Simulation summary

Formula, Space group, System, Theory, Result
Ta2Mo2O11, R-3m, at 2 GPa, r²SCAN+D3(BJ)-ATM, V/N 14.7 A^3/atom
LaMn2SbBi, P3m1, -, r2SCAN, magnetic moment per atom 0.05 μ_B/atom
Ba2LaSbO6, R-3, +1% biaxial strain in the (0001) plane, PET-OMat-S (machine-learned potential), V/N 16.8 A^3/atom
Pb2SnTiO6, P4mm, -, PBEsol, "second-order elastic constant C13 84.48 GPa; second-order elastic constant C33 130.9 GPa; second-order elastic constant C44 41.53 GPa; Poisson's ratio (Voigt–Reuss–Hill average) 0.303; speed of sound (longitudinal, polycrystalline) 4.795 km s⁻¹; shear sound speed (polycrystalline) 2.551 km s⁻¹"
NaInO2, R-3m, -, PET-MAD-S 1.6+D3(BJ) (machine-learned potential), V/N 12.1 A^3/atom
cubic Li3Bi, Fm-3m, -, r2SCAN, V/N 19.0 A^3/atom
zirconium silicon telluride (ZrSiTe), P4/nmm, "-3% uniaxial deformation along [110], cell otherwise fixed", PET-OMAD-S+D3(BJ) (machine-learned potential), strain energy 15.03 meV/atom; tension-positive uniaxial stress -8.622 GPa
TaTi3Si2Ge2, Pmmm, uniaxially strained by +1.5% along [010], r2SCAN, average DOS within approximately ±0.2 eV of the Fermi level 0.537 states/eV per atom; strain energy 1.230 meV/atom; tension-positive uniaxial stress 1.910 GPa